compound  space group  functional  result
CoFeO₂(OH)₂  Pm  r2SCAN+U  largest atom-resolved magnetic moment 3.90 μ_B; μ0M 0.00 T; min(E_non-FM) − EFM -20 meV per magnetic atom
BaCa5O6  C2/m  HSE06  atomic volume 15.1 Å³ per atom